| compound | method | shortest interatomic distance to Nb at the equilibrium adsorption site (lowest in energy) [Å] | adatom height at the lowest-energy site, relative to the outermost atom of the clean surface [Å] | size of the adatom's Hirshfeld spin moment at its lowest-energy binding site [μ_B] |
|---|---|---|---|---|
| a single Mg adatom on Nb(110) | r2SCAN+rVV10 | 2.89 | 2.33 | 0.00 |